bare Ru(0001) vs. a-Al<sub>2</sub>O<sub>3</sub> (7.2 OH/nm²), initial uptake of (2,4-dimethylpentadienyl)(ethylcyclopentadienyl)ruthenium with no inhibitor, precursor at 10 Pa by transition-state theory on rev-vdW-DF2//r2SCAN+rVV10 (no better than guessing on published processes) (remark: this method missed its lab check on sticking probabilities; first steps on ideal surfaces, not a film's selectivity; one patch of a glass that a learned potential made; the slab has a lower form; this approach missed its lab check on selectivity; uptake on Ru(0001) may be too high) => log10 of the relative uptake rate on Ru(0001) versus Al<sub>2</sub>O<sub>3</sub> at 150 °C 9.9, log10 of the relative uptake rate on Ru(0001) versus Al<sub>2</sub>O<sub>3</sub> at 250 °C 9.2, log10 of the relative uptake rate on Ru(0001) versus Al<sub>2</sub>O<sub>3</sub> at 350 °C 8.8